First-principles data

K4Nb8SiO18(PO4)4 in P-4m2 | r2SCAN | electron effective mass in the ab plane: 5.4 m_0 | electron m* (∥ c): 22 m_0
Li5CoCl8 in Cmmm | r2SCAN+U | electron m* (∥ c): 3.3 m_0 | electron effective mass along the a axis: 3.9 m_0
LaGaZrO5 in C2/c | r2SCAN | effective electron mass in the b direction: 0.55 m_0 | electron effective mass at 6° from the normal to the bc plane: 0.72 m_0 | electron effective mass in a direction tilted 6 degrees from the c axis: 0.78 m_0
Li4CaN2 in I4_1/amd | r2SCAN | electron effective mass in the ab plane: 0.36 m_0 | electron m* (∥ c): 0.30 m_0
Sr5Ca3Mn7TiO24 in Cm | r2SCAN+U | electron m* (∥ c): 0.36 m_0 | electron effective mass along the a axis: 0.57 m_0 | effective electron mass in the b direction: 0.59 m_0
MgNi2Cl6 in C2/m | r2SCAN+U+rVV10 | effective electron mass in the b direction: 2.5 m_0 | electron m* (∥ c): 22 m_0
natrite (sodium carbonate) | r2SCAN | electron effective mass along an axis tilted 6 degrees from [101]: 0.59 m_0 | effective electron mass in the b direction: 0.63 m_0 | electron effective mass along an axis tilted 16 degrees from [10−1]: 0.66 m_0
SrLaMnTaO6 in Pc | r2SCAN+U | effective electron mass in the b direction: 3.1 m_0 | electron effective mass in a direction tilted 4 degrees from the perpendicular to the ab plane: 3.6 m_0 | effective mass of electrons at an angle of 4° to the crystallographic a axis: 4.9 m_0
Sr4PBr5 in C2/m | r2SCAN+rVV10 | effective electron mass in the b direction: 0.32 m_0 | electron m* (∥ c): 0.42 m_0 | electron effective mass m* parallel to the reciprocal axis a*: 8.0 m_0
C9H10HoN3O9 in P-1 | r2SCAN+rVV10 | electron effective mass at 18° from the normal to the ac plane: 4.8 m_0 | electron effective mass in a direction tilted 15 degrees from the c axis: 14 m_0 | effective mass of electrons at an angle of 18° to the crystallographic a axis: 21 m_0
PuSnBr6 in C2/m | r2SCAN+rVV10 | effective mass of electrons at an angle of 9° to the crystallographic a axis: 5.2 m_0 | electron effective mass in a direction tilted 9 degrees from the perpendicular to the ab plane: 24 m_0
Cs2ReBr2Cl4 in I4/mmm | r2SCAN+rVV10 | electron effective mass in the ab plane: 3.8 m_0 | electron m* (∥ c): 45 m_0